First-principles data

Within r²SCAN, KLiNb2O6 (R3) (remark: doubtful: it includes the strain energy of another functional's geometry) is found to have a LiNbO3–KNbO3 mixing energy (R-3 endmembers as reference) of 24.46 meV atom⁻¹.